DFT results

Within one-shot HSE06 on r²SCAN+rVV10 orbitals and geometries, a freestanding (101)-oriented tetragonal Hf0.5Zr0.5O2 (P42/nmc) thin film with a thickness of 4 cation layers (indices based on a 3.6 × 3.6 × 5.2 Å unit cell, layered Hf/Zr ordering, bare surfaces) (remark: this method missed its lab check; the k-mesh can miss a band edge) is found to have an ionisation potential from the bulk valence band maximum at the higher-vacuum-level face of 8.36 eV and a bulk-based ionization potential (IP) of the surface with lower E_vac of 8.34 eV.
Within HSE06 on r²SCAN+rVV10 geometries, a freestanding (110)-oriented tetragonal HfO2 (P42/nmc) thin film with a thickness of 6 cation layers (top and bottom surfaces each with 4 H2O added per 26 Å², Miller indices of the 3.6 × 3.6 × 5.2 Å cell) (remark: this method missed its lab check; some molecules are loosely bound and turn easily; sensitive to the arrangement of H; the k-mesh can miss a band edge) is found to have a bulk-referenced ionization potential (average of the two surfaces) of 7.35 eV.
Within HSE06 on r²SCAN+rVV10 geometries, a free-standing (112) film of 7 cation layers cut from tetragonal (P42/nmc) ZrO2 (indexed on a 3.6 × 3.6 × 5.2 Å cell, bare) (remark: this method missed its lab check; the k-mesh can miss a band edge) is found to have a bulk-referenced ionization potential (average of the two surfaces) of 7.87 eV.